DFT results

r²SCAN+rVV10 run on KIn₃S₅ [R32, rhombohedral] finished: density = 3.66 g/cm³, energy above competing phases = 48 meV/atom, cohesive energy = 3.60 eV/atom
r²SCAN+U run on Cs₄FeRuO₆ [P2/c, monoclinic] finished: density = 5.39 g/cm³, energy above competing phases = 38 meV/atom
r2SCAN run on Pt₇I₈Br₆ [P1, triclinic] finished: density = 6.80 g/cm³, energy above competing phases = 26 meV/atom, cohesive energy = 3.00 eV/atom
r2SCAN run on GdAu₃O₆ [C2/c, monoclinic] finished: density = 10.19 g/cm³, energy above competing phases = -11 meV/atom, cohesive energy = 4.23 eV/atom